DFT results

amorphous SiO2 with 4.1 Si-CH3 groups/nm², reaction Mo(CO)6 → Mo(CO)5* + CO, 1.45 nm² cell, gas at 10 Pa by transition-state theory on HSE06-D3(BJ)//r2SCAN+rVV10 (remark: not checked against measurements; may include the release of crowding strain; one patch of a glass that a learned potential made; the slab may have a lower form) → log10(k_des/s⁻¹) of the gaseous product at 250 °C 12.7
amorphous Si3N4 with 4.3 NH2 and 4.3 NH per 100 Å² of surface, reaction [C4H10O3Si]H* + Ru(EtCp)2 → [C4H10O3Si]Ru(EtCp)* + EtCpH (Ru(EtCp)2 = bis(ethylcyclopentadienyl)ruthenium) at a full inhibitor layer of butyltrihydroxysilane (bound by Si(nBu)(OH)3 + NH2* → SiC4H11O3* + NH3; 3.4 per nm²), less one molecule per cell,, 1.16 nm² cell, gas at 10 Pa by transition-state theory on r2SCAN+rVV10 (remark: not checked against measurements; its edge-sharing tetrahedra may be unusually reactive; one patch of a glass that a learned potential made; the reference layer relaxed to a lower form; the slab has a lower form; with estimated vibrations) → log10(k_des/s⁻¹) of the gaseous product at 250 °C 1.2, log10 of the one-way (forward) rate per site in s⁻¹ at 250 °C, with no reverse reaction -10.8
a-Al2O3 with a surface OH coverage of 7.2 per nm², reaction O-H* + SiH3(nBu) → O-SiH2(nBu)* + H2 (SiH3(nBu) = butylsilane), 1.11 nm² cell, gas at 10 Pa by transition-state theory on ωB97M-V//r2SCAN+rVV10 (remark: not checked against measurements; one patch of a glass that a learned potential made; the slab has a lower form) → log10(k_des/s⁻¹) of the gaseous product at 250 °C 12.9